zinc-blende GaAs [F-43m], vacancy of As, charge +2, spin 1/2, about C3v symmetry, nucleus: As with 4 Ga at 2.41 to 2.48 Å, 2.41 Å from the atom with the most spin, mean of 3 alike | HSE06 (remark: this charge is never the stable one; the isotropic part lacks core polarization; in a test radical the isotropic part was over 25% off the all-electron value) | arsenic-75 hyperfine tensor eigenvalue with the smallest absolute value: -3.57 MHz | ⁷⁵As A-tensor principal value (second largest in magnitude): -5.26 MHz | largest-magnitude principal value of the ⁷⁵As hyperfine tensor: 12.1 MHz
Ru(0001) at zero adsorbate coverage, etch step HF(g) → F (on 3 Ru) + H (on 3 Ru) (HF breaking its H-F bond), 1.01 nm² cell | r2SCAN+rVV10 | zero-point energy correction to the activation barrier, relative to the adsorbed state: -0.16 eV | zero-point correction to the apparent activation barrier, measured from the separated reactants: -0.13 eV | zero-point correction to the adsorption energy before reaction: 0.03 eV | ZPE(product) − ZPE(separated reactants): -0.05 eV